Simulation summary

YAgSe2(10-10) surface (P-3m1, no. 164), t_film = 13.9 Å by DFT-PBEsol -> theoretical band gap 0.74 eV
RhBiSe (P2_13, no. 198) by hybrid DFT (HSE06) -> theoretical band gap 0.68 eV
Nb5Pd4Au (P4/mmm, no. 123) by r2SCAN+SOC -> theoretical band gap 0.00 eV
Ni4Zn, (110)-cut slab, t_film ≈ 12 Å, surface ∥ parent {210}_cubic, outermost Ni → Co by HISS -> theoretical band gap 0.00 eV
Ba4Sn2SiGe9 (Cm, no. 8) by DFT-PBEsol -> theoretical band gap 0.00 eV
IrCo3Te8 (C2/m) by DFT (r2SCAN) -> theoretical band gap 0.00 eV
CaAg3In(100) surface (I4mm, no. 107), t_film = 4.1 Å by rev-vdW-DF2 -> theoretical band gap 0.00 eV
Sc3Al5Ir4Co2Ni2 (Pm) by hybrid DFT (HSE06) -> theoretical band gap 0.00 eV
MgTi4N5(010) surface (Immm, no. 71), t_film = 4.2 Å by hybrid DFT (HSE06) -> theoretical band gap 0.00 eV
V5Sb4(110) surface (I4/m, no. 87), t_film = 20.7 Å by DFT (r2SCAN) -> theoretical band gap 0.00 eV
GaAl3N3As(11-20) surface (P3m1, no. 156), t_film = 6.5 Å by HSE03+SOC -> theoretical band gap 1.40 eV
Ca2PdAu (Fm-3m) by DFT (r2SCAN) -> theoretical band gap 0.00 eV